Calculated properties

Q: What does DFT-r2SCAN give for a (1 1 0)-oriented surface of maslovite (BiPtTe)?
A: The work function is 4.8 eV.

Task: estimate the RPBE result for a (10$\bar{1}$0)-oriented B1 Fe4 Tb1 surface (P6/mmm).
Answer: adsorption energy of H by RPBE -0.797 eV

Task: estimate the DFT-HSE06 result for LiHC<sub>2</sub>O<sub>2</sub> (P-1, No. 2).
Answer: computed least direct gap 4.52 eV

Task: estimate the DFT-r2SCAN result for Sc3IrO (Cmcm).
Answer: computed band gap 0.0 eV

Task: estimate the the study of doping limits (r2SCAN, against HSE06's band edges) result for yttria (R-3c, No. 167).
Answer: n-type doping limit below the conduction-band bottom -0.08 eV and p-type doping limit above the valence-band top 0.72 eV

Task: estimate the r2SCAN+rVV10 result for Mg<sub>2</sub>TiN<sub>2</sub> (P-3m1, No. 164).
Answer: bulk modulus 130 GPa

Task: estimate the r2SCAN+rVV10 result for cesium arsenic bromide (P-3m1, No. 164).
Answer: net magnetic moment 0.0 μB per atom

Task: estimate the DFT-r2SCAN result for NaBiO<sub>2</sub> (C2/c, No. 15).
Answer: density-of-states mass of the electrons 0.45 mₑ, density-of-states mass of the holes 1.08 mₑ, electrons' least distance to the next band, among the states near their edge 1.54 eV, electron mass in the lightest direction 0.28 mₑ, electron mass in the heaviest direction 0.85 mₑ and distance from the electrons' edge to the other spin's 0.00 eV

Q: What does DFT-r2SCAN give for the (11-20) surface of IrSb (P63/mmc)?
A: The work function is 5.0 eV.

Task: estimate the DFT-r2SCAN result for the InNbO<sub>3</sub>(0001) surface (R-3, No. 148).
Answer: ionization potential 4.7 eV

Task: estimate the r2SCANh result for Y<sub>4</sub>Bi<sub>8</sub>Ta<sub>3</sub>PO<sub>28</sub> (P2/m, No. 10).
Answer: computed band gap with spin-orbit coupling 2.36 eV, density 8.45 g/cm³ and energy above competing phases 134 meV/atom

Task: estimate the a search for hops corrected in HSE06 (with a learned potential, which alone relaxed some or all structures) result for Na<sub>2</sub>Ca<sub>3</sub>Si<sub>3</sub>O<sub>10</sub> (C2/c, No. 15).
Answer: migration barrier for interstitial Cu along the easiest path, by HSE06 0.946 eV

Q: What does r2SCANh give for LiGeSbTe<sub>3</sub> (P1, No. 1)?
A: The computed least direct gap is 0.82 eV, the computed band gap with spin-orbit coupling is 0.74 eV, the density is 5.50 g/cm³ and the energy above competing phases is 34 meV/atom.

Q: What does DFT-r2SCAN give for Fe<sub>2</sub>CoAl<sub>4</sub> (I4/mmm, No. 139)?
A: The largest atomic moment is 1.87 μB, the magnetisation is 0.27 T and the size of the spin polarisation at Fermi level is 5 %.

Task: estimate the DFT-r2SCAN result for ThSn<sub>2</sub> (Cmcm, No. 63).
Answer: bulk modulus 76 GPa

Q: What does DFT-r2SCAN give for Rh<sub>2</sub>Be<sub>2</sub>Zn (P4/mbm, No. 127)?
A: The bulk modulus is 195 GPa.

Task: estimate the an independent-particle absorption spectrum (r2SCAN, shifted to HSE06's gap) result for PtGeS (Pca2<sub>1</sub>, No. 29) (gap: HSE06, wavelength: 589, thickness: 500).
Answer: computed height of the onset of absorption above the band gap 0.59 eV, refractive index at 589 nm 5.04 and birefringence at 589 nm 0.192

Task: estimate the the study of a defect (r2SCAN, against HSE06's band edges, with one trapped carrier's self-interaction removed) result for Ag<sub>i</sub> in Bi<sub>2</sub>Si<sub>2</sub>O<sub>7</sub> (C2/m, No. 12).
Answer: defect's formation energy in mid-gap, under the growth that favours it 1.75 eV and mid-gap cost of interstitial Ag from its element 1.75 eV

Q: What does r2SCAN+rVV10 give for the ZnIn<sub>2</sub>GeN<sub>4</sub>(0 1 0) surface (Pc, No. 7)?
A: The surface energy is 1.6 J/m².

Task: estimate the r2SCAN+rVV10 result for a neutral Mg vacancy in K2MgTe2 (Ibam) (Mg-rich).
Answer: formation energy 3.7 eV

Task: estimate the DFT-r2SCAN result for the Sm<sub>5</sub>Zn<sub>4</sub>In(0 0 1) surface (P4/mmm, No. 123).
Answer: surface energy 1.2 J/m²

Task: estimate the DFT-r2SCAN result for the Sc<sub>5</sub>O<sub>7</sub>(1 0 1) surface (C2/m, No. 12) (remark: on (101), nearest to Sc).
Answer: barrier to splitting gaseous H2 in r2SCAN 0.001 eV

Task: estimate the DFT-r2SCAN result for K<sub>4</sub>BaNb<sub>5</sub>O<sub>15</sub> (C2/m, No. 12).
Answer: shear modulus 120 GPa and Young's modulus 298 GPa

Q: What does DFT-r2SCAN give for FeIr<sub>2</sub> (Immm, No. 71)?
A: The density is 17.97 g/cm³, the energy above competing phases is 97 meV/atom, the cohesive energy is 6.35 eV/atom and the states at Fermi level is 0.95 per eV per atom.

Task: estimate the DFT-r2SCAN result for the Th<sub>5</sub>PSe<sub>4</sub>(1 0 1) surface (C2/m, No. 12).
Answer: work function 2.6 eV

Q: What does DFT-r2SCAN give for HfTi<sub>4</sub>BN<sub>4</sub> (I4/m, No. 87)?
A: The net magnetic moment is 0.0 μB per atom.

Task: estimate the DFT-r2SCAN result for HgTi(BO<sub>3</sub>)<sub>2</sub> (R-3, No. 148).
Answer: shear modulus 43 GPa and Young's modulus 118 GPa

Q: What does DFT-HSE06 give for half-Heusler TiPtSn (F-43m, No. 216)?
A: The computed least direct gap is 2.21 eV and the computed band gap with spin-orbit coupling is 1.27 eV.

Q: What does r2SCAN+rVV10 give for magnesium pyrosulfate (P-1, No. 2)?
A: The bulk modulus is 33 GPa.

Task: estimate the r2SCAN+rVV10 result for GeAsTe3 (R-3).
Answer: bulk modulus 28 GPa

Q: What does DFT-HSE06 give for Cd<sub>3</sub>O<sub>2</sub>S (Cc, No. 9)?
A: The net magnetic moment is 0.0 μB per atom.

Q: What does derived from HSE06, and from the study of doping limits (r2SCAN, against HSE06's band edges) give for Cu2MgGeSe4 (I-4)?
A: The span between the two doping limits is 0.50 eV.